DFT results

PBEsol gives Hf4 Mo1 (R-3m, #166) a DOS within ~0.2 eV of E$_{F}$ of 0.884 states/eV per atom. OFR2 predicts that Cr1 Ir3 (Pm-3m, #221) (+1.5% [111] uniaxial strain, lateral dimensions fixed) has a DOS within ~0.2 eV of E$_{F}$ of 0.721 states/eV per atom, a Fermi velocity averaged over the Fermi surface of 5.700 10⁵ m/s, a spin polarization P close to the Fermi level of 40.35 %, a largest single-site spin moment (m$_{max}$) of 1.980 μ_B, an E$_{strained}$ − E$_{unstrained}$ of 6.355 meV/atom and a uniaxial stress σ (positive in tension) of 9.953 GPa.